Simulation summary

Calculations on rutile TiO2 with 1 Zr for Ti in 8 formula units ((110) film at 0% biaxial strain, space group C2/m, the ideal rutile cell's axes a ≤ b, single domain at 0 K and fixed strain) with DFT-LDA (remark: the same calculation in r2SCAN+rVV10 missed its lab check; for one orientation of the dopants; undoped rutile TiO2 comes out much too soft) yield a permittivity between fields of ±1 MV/cm (normal to the film) of 125, a polarization induced by 1 MV/cm (normal to the film) of 10.96 μC/cm² and an energy density stored at 1 MV/cm (normal to the film) of 5.21 J/cm³. With harmonic transition-state theory on rev-vdW-DF2, we obtain for Ir(CH2CHCH2)(CO)3* + O* → Ir(CH2CCH2)(CO)3* + OH* on Ir(211) (remark: this method missed its lab check on barriers; the barrier may be far too high, as the path may not begin at the reactant's lowest pose; probably too high; only an estimate, as no saddle converged) a log10 of the forward rate constant in s⁻¹ (200 °C, per site at unit coverages) of 8.0, a log10 of the forward rate constant in s⁻¹ (300 °C, per site at unit coverages) of 9.1, a log10 of the forward rate constant in s⁻¹ (400 °C, per site at unit coverages) of 9.9 and a log10 of the backward rate constant in s⁻¹ (300 °C, per site at unit coverages) of 1.6. Calculations on a Ga atom (bonded to 4 O; to 5 O without the defect; 2.30 Å from the defect) at an O vacancy holding one H (charge -1; as H on metal; the missing O was bonded to 3 Ga; nearest metals Ga at 1.9 Å, Ga at 1.9 Å, Ga at 2.3 Å, Zn at 3.2 Å and Ga at 3.3 Å) in amorphous Ga-Zn oxide (Ga:Zn = 2:1) with r2SCAN meta-GGA (remark: such values missed their lab check; a learned potential made the glass; metals trap two of the electrons, and in HSE06 such forms are almost never as stable as charge +1) yield a quadrupole coupling C_Q of ⁷¹Ga of 14.3 MHz and a field-gradient asymmetry η of 0.60. Calculations on t-phase ZrO2 (P42/nmc) with 6.25 cation % Al filled layer by layer into adjacent cation planes stacked along [010] of the polar phase and compensating vacancies at 1.56% of the O positions (Zr30Al2O63 periodic cell, no epitaxial constraint, relaxed lattice) with r2SCAN meta-GGA (remark: the same calculation in r2SCAN+rVV10 missed its lab check) yield a mean static permittivity (at fixed strain) of 38.1, a lowest principal static permittivity (at fixed strain) of 23.7, a middle principal static permittivity (at fixed strain) of 44.3 and a highest principal static permittivity (at fixed strain) of 46.2. Calculations on the isolated neutral K–Ca diatomic system (collision: head-on, energy: CM frame, electronic state: lowest found) with scalar-relativistic MP2 (remark: not checked against measurements) yield a distance of closest approach (at 1000 eV) of 0.4738 Å and a distance of closest approach (at 3000 eV) of 0.308 Å. With r2SCAN with HSE06 band edges, we obtain for interstitial As in MgAl2O4 spinel (Fd-3m) (remark: a lower state may be missing; an unsure finite-size correction; the host's gap may be too narrow) a transition level above valence band (+5/+3) of 1.76 eV, a transition level below conduction band (+5/+3) of 5.42 eV, a transition level above valence band (+3/+2) of 3.57 eV and a transition level below conduction band (+3/+2) of 3.61 eV. Calculations on a Zn atom (bonded to 5 O at 1.92 to 2.23 Å) in a-InGaZnO4 (low density, 5.53 g/cc) (sample 4, generated by quenching, no defect introduced) with r2SCAN meta-GGA (remark: such values missed their lab check; a learned potential made the glass) yield a quadrupole coupling C_Q of ⁶⁷Zn of -13.3 MHz and a field-gradient asymmetry η of 0.22. With r2SCAN+rVV10, we obtain for an adatom of C on free-standing monolayer 2H-MoS2 (remark: the same atoms are lower as another defect; such values missed their lab check) a transition level above valence band (0/-1) of 2.00 eV, a transition level below conduction band (0/-1) of -0.23 eV and a transition level relative to the vacuum level (0/-1) of -4.16 eV. Calculations on an O atom (neighbours Ga at 1.86 Å (which has 4 O), Ga at 1.90 Å (5 O), In at 2.28 Å (6 O), In at 2.45 Å (6 O)) in amorphous oxide of In and Ga in the atomic ratio 2:1 (sample 2, generated by quenching, no defect introduced) with HSE06 ΔSCF on r2SCAN geometries (remark: not checked against measurements; a learned potential made the glass) yield a core-level O 1s binding-energy shift (relative to its element's mean in the defect-free film) of 0.43 eV. With r2SCAN on HSE06 geometries, we obtain for a P atom occupying a Si lattice site in quartz (SiO2) (P3221) (charge 0, spin 1/2, about C2 symmetry, nucleus: O with 1 Si at 1.62 Å and 1 P at 1.67 Å, 1.67 Å from the atom with the most spin, mean of 2 alike) (remark: this charge is never the stable one; in a test radical the isotropic part was over 25% off the all-electron value) an isotropic ¹⁷O hyperfine coupling a of -151 MHz and an axial ¹⁷O hyperfine coupling b (A∥ = a + 2b) of -29.6 MHz. Calculations on a Ga atom (bonded to 4 O; 3.20 Å from the defect) at interstitial H (charge -1; as a hydroxyl; nearest metals In at 2.6 Å, In at 2.6 Å, In at 3.2 Å, Ga at 3.2 Å and In at 3.3 Å) in amorphous oxide of In and Ga in the atomic ratio 3:1 with r2SCAN meta-GGA (remark: such values missed their lab check; a learned potential made the glass; it may ionize in a larger cell; metals trap two of the electrons, and in HSE06 such forms are almost never as stable as charge +1) yield a quadrupole coupling C_Q of ⁷¹Ga of 20.5 MHz and a field-gradient asymmetry η of 0.38. Calculations on centrosymmetric orthorhombic (Pbcn) Hf0.5Zr0.5O2 with Sb dopants on 12.5% of the metal sites and dopant-compensating vacancies on 3.12% of the O sites (0 GPa, Hf14Zr14Sb4O62 quasirandom supercell, single configuration) with HSE06 on r2SCAN+rVV10 geometries (remark: not checked against measurements) yield a theoretical band gap (counting any defect levels) of 3.32 eV.